{"formula": "LaSnSbO6", "sg": "P-31m", "xc": "MACE-MPA-0 (machine-learned potential)", "isotropic shear modulus μ (Hill approximation) [GPa]": 44.71, "Hill Young's modulus E_H [GPa]": 117.3, "Γ-point frequency of the computational cell's topmost phonon branch [cm-1]": 629.3, "total-energy difference E − E(ordered P312) [meV/atom]": 31.30, "ν_VRH": 0.312, "longitudinal wave speed c_L in a polycrystal [km/s]": 5.265}
{"formula": "Fr4AuBr3", "sg": "Cmmm", "xc": "PET-MAD-S 1.6+D3(BJ) (machine-learned potential)", "remark": "doubtful: it relaxed to a cell whose proportions differ from the given one's by over 8%", "isotropic shear modulus μ (Hill approximation) [GPa]": 3.00, "Hill Young's modulus E_H [GPa]": 8.38, "ν_VRH": 0.395, "longitudinal wave speed c_L in a polycrystal [km/s]": 1.733, "speed of sound (shear waves, polycrystal) [km/s]": 0.723, "θ_D from elastic constants [K]": 67.00}